Simulation summary

formula & symmetry & functional & result \\
\hline
NiGe₂ & No. 225 & PBEsol & density 7.439 g/cm³; mean distance to the nearest neighbour 2.454 Å; lattice constant a 5.668 Å; mean distance from the Ge site to its 4 nearest neighbours 2.454 Å \\
V₉Cr₄ & No. 166 & PBEsol & density 6.686 g/cm³; mean distance to the nearest neighbour 2.399 Å; lattice constant a 4.773 Å; lattice constant c 25.16 Å; mean distance from the Cr site to its first shell of neighbours 2.798 Å \\
Ni₃Pt₂Ga & No. 65 & r²SCAN & density 13.94 g/cm³; mean distance to the nearest neighbour 2.575 Å; lattice constant a 3.738 Å; lattice constant b 11.13 Å; lattice constant c 3.642 Å; mean distance from the Pt site to its 12 nearest neighbours 2.622 Å \\
WIr₂ & No. 12 & r²SCAN & density 21.45 g/cm³; mean distance to the nearest neighbour 2.710 Å; lattice constant a 10.03 Å; lattice constant b 2.760 Å; lattice constant c 6.555 Å; β of the conventional cell 104.0 ° \\
Cd₂Pb₃SnS₆ & No. 156 & PBEsol & density 6.888 g/cm³; mean distance to the nearest neighbour 2.838 Å; lattice constant a 4.037 Å; lattice constant c 19.78 Å; mean distance from the Cd site to its 6 nearest neighbours 2.752 Å \\
Mn2FeGa3 & P4/mmm & PBEsol & density 8.223 g/cm³; mean distance to the nearest neighbour 2.591 Å; lattice constant a 2.659 Å; lattice constant c 21.41 Å; mean distance from the Ga site to its 14 nearest neighbours 2.751 Å \\
Rh₁₀TiGe₅ & No. 6 & r²SCAN & density 10.64 g/cm³; mean distance to the nearest neighbour 2.459 Å; lattice constant a 5.431 Å; lattice constant b 3.995 Å; lattice constant c 10.38 Å; β of the conventional cell 92.92 ° \\
MoFeB2 & Pnma & r²SCAN & density 7.856 g/cm³; mean distance to the nearest neighbour 1.976 Å; lattice constant a 5.224 Å; lattice constant b 3.184 Å; lattice constant c 8.815 Å; mean distance from the Fe site to its 5 nearest neighbours 2.029 Å \\